HSE run on tetragonal BaZnAsF (space group P4/nmm), V_Ba defect finished: (0/1-) level relative to the valence band maximum = 0.04 eV, (0/1-) level's depth below the conduction band minimum = 0.97 eV, (1-/2-) level relative to the valence band maximum = 0.15 eV, (1-/2-) level's depth below the conduction band minimum = 0.86 eV